Computed values

Q: What does r2SCAN+rVV10 give for butyltrihydroxysilane adsorbed on methylated a-SiO2 slab modeling SiOCH, bearing 2.8 Si-CH3 groups and 1.4 OH groups per nm² (simulation cell cross-section 1.45 nm²) (remark: one patch of a glass that a learned potential made; the slab may have a lower form)?
A: The closest approach of the molecule's O to any surface H atom is 1.71 angstrom, the closest approach of the molecule's H to any surface O atom is 1.95 angstrom and the q_Bader of the adsorbed molecule is 0.01 e.

Q: What does r2SCAN+rVV10 give for H2O adsorbed on a full inhibitor layer of benzenethiol (bound by PhSH + NH2* → C6H5S* + NH3; 3.4 per nm²) on amorphous Si3N4 surface with 4.3 NH2 nm⁻² and 4.3 NH nm⁻² (simulation cell cross-section 1.16 nm²) (remark: one patch of a glass that a learned potential made; the slab has a lower form)?
A: The closest approach of the molecule's O to any surface H atom is 1.78 angstrom, the closest approach of the molecule's H to any surface S atom is 2.18 angstrom and the q_Bader of the adsorbed molecule is -0.03 e.

Task: estimate the r2SCAN+rVV10 result for MoO2Cl2 adsorbed on a full inhibitor layer of pyrrole (bound by pyrrole + OH* → C4H4N* + H2O; 2.7 per nm²), less one molecule per cell, on a-Al2O3 with an OH site density of 7.2 sites/nm² (simulation cell cross-section 1.11 nm²) (remark: one patch of a glass that a learned potential made; the slab has a lower form).
Answer: closest approach of the molecule's O to any surface H atom 2.07 angstrom, d_min(Mo_molecule–C_inhibitor) 2.45 angstrom, closest approach of the molecule's O to any surface Al atom 1.95 angstrom, height of the precursor Mo atom above the topmost heavy atom of the undisturbed layer -0.3 angstrom and q_Bader of the adsorbed molecule -0.42 e